DFT results

r²SCAN+rVV10 gives CuCdGaS3 (I-42d) a volume per atom of 20.4 Å³/atom.